DFT results

Task: estimate the r2SCAN+rVV10 result for In2TeS2 in I41md.
Answer: average Bader volume per In atom 20.0 Å³, average Bader volume per Te atom 51.0 Å³ and average Bader volume per S atom 31.9 Å³

Q: What does DFT-HSE06 give for La2Ti2O7 in P21?
A: The calculated bandgap energy is 4.5 eV.
When it is measured, the band gap is 3.8 eV (monoclinic perovskite).

Q: What does r2SCAN+rVV10 give for BiMnSe<sub>2</sub>Br in C2/m?
A: The energy above the ground-state hull is 0.0 meV atom⁻¹, the E<sub>coh</sub> per atom is 3.36 eV per atom, the density ρ is 6.50 g/cm3 and the formation energy with SOC is -0.730 eV per atom.

Task: estimate the DFT-r2SCAN result for potassium Kurrol's salt (KPO<sub>3</sub>).
Answer: average Bader volume per K atom 20.2 Å³, average Bader volume per P atom 3.0 Å³ and average Bader volume per O atom 17.9 Å³

Task: estimate the DFT-r2SCAN result for magnetoplumbite-type SrAl<sub>12</sub>O<sub>19</sub>.
Answer: average Bader charge of Sr 1.63 e, average Bader charge of Al 2.58 e and average Bader charge of O -1.72 e

Q: What does DFT-r2SCAN give for Sc<sub>4</sub>NiIr<sub>2</sub>Zn in R-3m?
A: The average Bader charge of Sc is 1.57 e, the average Bader charge of Ni is -1.01 e, the average Bader charge of Ir is -2.33 e and the average Bader charge of Zn is -0.61 e.

Task: estimate the r2SCAN+rVV10 result for C<sub>14</sub>H<sub>20</sub>ClN in P2<sub>1</sub>.
Answer: m<sub>h</sub>* (∥ a) 1.6 m0 and m<sub>h</sub>* (∥ b) 2.2 m0

Task: estimate the r2SCAN+rVV10 shifted to the HSE06 gap result for C<sub>7</sub>H<sub>14</sub>Br<sub>2</sub>O<sub>3</sub> in Pmn2<sub>1</sub>.
Answer: RI (long-wavelength limit) 1.61, high-frequency dielectric constant 2.59, refractive index at 589 nm 1.63, birefringence Δn at long wavelengths 0.120, birefringence (λ = 589 nm) 0.131 and V<sub>d</sub> 52

Q: What does r2SCAN+rVV10 shifted to the HSE06 gap give for C<sub>10</sub>H<sub>16</sub>N<sub>2</sub>O<sub>9</sub>S<sub>3</sub> in P-1?
A: The direct absorption edge (α = 1 μm⁻¹) is 5.30 eV, the calculated onset energy in excess of the band gap E<sub>g</sub> is 0.03 eV, the direct absorption edge (α = 10 μm⁻¹) is 5.59 eV, the linear absorption coefficient (direct transitions, 589 nm) is 0.00 per μm and the ideal PCE at 0.5 μm absorber thickness (direct transitions only) is 0.0 %.

Q: What does r2SCAN+rVV10 give for CuHg<sub>2</sub>GaTe<sub>4</sub> in I-4?
A: The C16 is -0.3 GPa.

Task: estimate the r2SCAN+rVV10 result for Ba<sub>3</sub>SbO in Pm-3m.
Answer: CIE 1976 lightness 53, a* -9, CIELAB b* -17 and CIELAB chroma C* 19

Q: What does DFT-r2SCAN give for VNi14Ga in P4/mmm?
A: The partial DOS of V 3d states at E<sub>F</sub> per eV and V atom is 0.85, the partial DOS of Ni 3d states at E<sub>F</sub> per eV and Ni atom is 1.08, the partial DOS of Ga 4s states at E<sub>F</sub> per eV and Ga atom is 0.027 and the partial DOS of Ga 4p states at E<sub>F</sub> per eV and Ga atom is 0.22.

Task: estimate the r2SCAN+U result for LaNiO<sub>2</sub>(O<sub>2</sub>) in P-1.
Answer: average spin moment m<sub>s</sub> per Ni site including the moments it induces 1 Bohr magnetons

Task: estimate the DFT-r2SCAN result for HfAuAl in P-62m.
Answer: average Bader volume per Hf atom 14.4 Å³, average Bader volume per Au atom 31.3 Å³ and average Bader volume per Al atom 8.7 Å³

Task: estimate the r2SCAN+rVV10 result for MgSnTe2 in R-3m.
Answer: V<sub>zz</sub>(Mg) 0.12 ×10²¹ V/m², asymmetry parameter of the electric field gradient at Mg 0.00, magnitude of the Mg quadrupole coupling constant 0.569 MHz, highest NQR transition frequency for Mg 0.171 MHz, V<sub>zz</sub>(Sn) 0.98 ×10²¹ V/m² and asymmetry parameter of the electric field gradient at Sn 0.00

Task: estimate the DFT-r2SCAN result for SrIr6In12 in R-3m.
Answer: Ir–In nearest-neighbor distance 2.69 Å and Sr–In nearest-neighbor distance 3.56 Å

Q: What does DFT-r2SCAN give for Hf<sub>5</sub>TiIn<sub>2</sub> in I4/mmm?
A: The minimum Hf–Hf interatomic distance is 3.07 Å, the Hf–Ti nearest-neighbor distance is 3.07 Å and the minimum In–In interatomic distance is 3.07 Å.

Task: estimate the r2SCAN+U result for Pu<sub>3</sub>Br<sub>3</sub>Cl<sub>4</sub> in I-43d.
Answer: μ_0M_s 0.70 T and Fermi-level spin polarization 100 %

Task: estimate the r2SCAN+U+rVV10 result for Ni(OH)Cl in R3m.
Answer: electron DOS mass m<sub>de</sub> 9.7 m0, conduction band effective density of states N<sub>c</sub> at 300 K 7.6e+20 cm⁻³, energy of the next same-spin conduction band above the lowest conduction band 0.40 eV, effective hole mass 2.3 m0, m<sub>dh</sub>* 5.2 m0 and effective valence band density of states (300 K) 3e+20 cm⁻³

Q: What does DFT-r2SCAN give for La5AgZn4 in P4/mmm?
A: The ΔH<sub>f</sub> is -0.3 eV per atom.

Task: estimate the DFT-r2SCAN result for BaSrCu<sub>2</sub>As<sub>4</sub> in Amm2.
Answer: shear modulus 30.2 GPa, modulus of elasticity 78.4 GPa, Poisson coefficient 0.30, density ρ 6.14 g/cm3, bulk modulus under hydrostatic loading 65.0 GPa and universal anisotropy 0.60

Task: estimate the DFT-r2SCAN result for Zr<sub>2</sub>AuGa<sub>2</sub> in C2/m.
Answer: real part of the relative permittivity at 633 nm 1.4 and Im(ε) at 633 nm 17

Q: What does r2SCAN+rVV10 give for Ba<sub>2</sub>Sn<sub>2</sub>Sb<sub>3</sub> in C2/m?
A: The average Bader charge of Ba is 1.30 e, the average Bader charge of Sn is 0.06 e and the average Bader charge of Sb is -0.91 e.

Q: What does r2SCAN+rVV10 give for Ba<sub>2</sub>TaAs<sub>3</sub> in Cmce?
A: The average Bader volume per Ba atom is 29.5 Å³, the average Bader volume per Ta atom is 18.2 Å³ and the average Bader volume per As atom is 38.7 Å³.